| crystal | symmetry | system | functional | κL along a in a single 100 nm grain [W m-1 K-1] | lattice thermal conductivity along the b axis within a single 100 nm grain [W m-1 K-1] | single-grain lattice thermal conductivity κl (c axis, 100 nm grain) [W m-1 K-1] |
|---|---|---|---|---|---|---|
| Ca2MgFe(CO3)4 | No. 2 | at 300 K | r2SCAN+U | 3.7 | 3.1 | 3.2 |
| SmSI | No. 166 | at 300 K | r2SCAN+rVV10 | 2.3 | 2.3 | 0.40 |
| GaAl2CrS6 | No. 15 | at 300 K | DFT (r2SCAN) | 2.2 | 2.3 | 3.2 |
| FeTi2O2(PO4)2 | No. 14 | at 600 K | r2SCAN+U | 2.1 | 2.1 | 2.0 |
| ZnPtTeO6 | P-31c | at 600 K | DFT (r2SCAN) | 4.2 | 4.2 | 2.4 |
| iridium(IV) fluoride | No. 43 | at 600 K | DFT (r2SCAN) | 1.9 | 2.2 | 0.94 |
| NiZrF6 | No. 148 | at 300 K | r2SCAN+U | 3.0 | 3.0 | 4.1 |
| SrGaAsO | No. 186 | at 300 K | DFT (r2SCAN) | 7.2 | 7.2 | 3.1 |
| W3MoSe4S4 | No. 156 | at 300 K | r2SCAN+rVV10 | 32 | 32 | 0.41 |
| Ba2SrBi2 | P-3m1 | at 600 K | r2SCAN+rVV10 | 0.38 | 0.38 | 0.43 |
| tristrontium tellurate | No. 14 | at 300 K | DFT (r2SCAN) | 1.5 | 1.6 | 1.7 |
| Au2SeS | No. 8 | at 600 K | r2SCAN+rVV10 | 0.88 | 6.0 | 2.7 |